Simulation summary

Task: estimate the r2SCAN with HSE06 band edges result for MoNi3 on O-terminated diamond(001) (remark: this method failed its lab check).
Answer: n-type barrier height 2.68 eV and p-type barrier height 2.61 eV

Task: estimate the r2SCAN+rVV10 with HSE06 band edges result for ML tin monoxide supported on osmium(0001) (remark: this method failed a lab check: a barrier's change between two contacts, against spectra).
Answer: n-type barrier height 1.74 eV and p-type barrier height 2.248 eV

Q: What does r2SCAN+rVV10 give for a rhombohedral alumina(0001)/titanium aluminide (101) stack (remark: this method missed its lab check)?
A: The out-of-plane static dielectric constant of the film material (bulk value) is 11.2 and the clamped-ion bulk permittivity of the film material in the film thickness direction is 3.08.

Task: estimate the r2SCAN+rVV10 result for CuPd(110) on WB(110) (α-MoB structure).
Answer: separation work 3.37 J/m², W_adh (upper limit 2 × metal surface energy) 3.37 J/m², contact angle θ 43 deg and interfacial distance 1.67 angstrom

Task: estimate the DFT-r2SCAN result for an Al0.5Y0.5O1.29N0.14/germanium stack (remark: a learned potential made the glass; this method failed its lab check).
Answer: dielectric film density 4.053 g/cc and gate dielectric optical permittivity ε_opt 3.421

Q: What does r2SCAN+rVV10 give for a titanium diselenide (0001)/yttrium phosphide (100) stack?
A: The ideal work of separation (W_sep) is 0.58 J/m², the shortest film–substrate distance is 3.08 angstrom and the contact potential Vc is 1.46 eV.

Task: estimate the r2SCAN+rVV10 with HSE06 band edges result for P63/mmc Ta2AlC(0001) on I-42d CuAlTe2(103) (remark: this method failed a lab check: a barrier's change between two metals on one substrate).
Answer: n-type barrier height 1.74 eV and p-type barrier height 0.37 eV

Q: What does a dielectric-dependent hybrid+SOC give for a β-Al1.5In0.25Ga0.25O3/β-AlInxGa1−xO3 (x = 0.25) heterostructure, coherently strained to (001)-oriented β-Al1.5In0.25Ga0.25O3 (remark: this method failed a lab check: barrier for holes)?
A: The VBO (β-Al1.5In0.25Ga0.25O3 − β-AlIn0.25Ga0.75O3) is -0.154 eV.

Task: estimate the DFT-r2SCAN result for Zr5Ge3 on Ge(110).
Answer: energy per unit interface area 0.72 J/m²

Q: What does HSE06+SOC give for a germanium/zinc selenide heterostructure, coherently strained to (110)-oriented GaAs?
A: The VBO (Ge − ZnSe) is 1.554 eV, the calculated band gap of Ge is 0.711 eV and the calculated band gap of ZnSe is 2.318 eV.
Experimentally, the interface of Ge with ZnSe has a valence band offset of 1.52 eV (Ge's edge is the higher).

Task: estimate the a dielectric-dependent hybrid+SOC result for a β-(AlxGa1−x)2O3 (x = 0.125)/β-Al1.25In0.25Ga0.5O3 heterostructure, coherently strained to (001)-oriented β-Ga2O3.
Answer: CBO (β-Al1.25In0.25Ga0.5O3 − β-Al0.25Ga1.75O3) 0.473 eV, calculated band gap of β-Al0.25Ga1.75O3 5.231 eV and calculated band gap of β-Al1.25In0.25Ga0.5O3 5.923 eV

Task: estimate the r2SCAN with HSE06 band edges result for the yttrium dihydride/AlGaN2(000-1) interface (remark: this method failed its lab check).
Answer: n-type barrier height 1.12 eV and p-type barrier height 3.06 eV

Task: estimate the r2SCAN+rVV10 result for an aluminum antimonide (100)/calcium metaborate (101) stack.
Answer: ideal work of separation (W_sep) 0.28 J/m², shortest film–substrate distance 2.11 angstrom and interfacial dipole energy 0.75 eV

Task: estimate the r2SCAN+rVV10 result for Fm-3m NiSi2(111) on P63mc ZnO(0001)A (remark: this method failed a lab check: work of separation).
Answer: ideal work of separation (W_sep) 2.22 J/m²

Q: What does r2SCAN+rVV10 give for a vanadium phosphide (10-10)/strontium nitride bromide (10-11) stack?
A: The shortest film–substrate distance is 2.72 angstrom and the interfacial dipole energy is 1.64 eV.

Q: What does DFT-r2SCAN give for alumina with an Al3Sb overlayer (remark: a learned potential made the glass; this method failed a lab check: effective work function on HfO₂)?
A: The effective workfunction Φ_eff is 3.772 eV.